First-principles data

We ran r2SCAN on NiCoAs2 (P-3m1, trigonal) and found that its maximum local magnetic moment is 0.42 μB and its min(E_non-FM) − E_FM is -4.2 meV per magnetic atom.